With r2SCAN on r2SCAN+rVV10 geometries, we obtain for an F atom (bonded to Hf of the surface) of intact adsorbed SF4 on OH-terminated m-HfO2(-111) (terminal OH: 2.3 nm⁻², bridging OH: 2.3 nm⁻²) (adsorption density 0.76 nm⁻²) (remark: partly dissociated, with a bond stretched by over 18%; at best metastable, as a reacted form is lower) a Bader atomic charge q(F) in the electronic ground state of -0.70 e, a Bader charge of F with the core hole (hole charge included) of -0.01 e and an increase in the adsorbate's Bader electron population with the core hole (an overestimate of the charge transfer) of 0.21.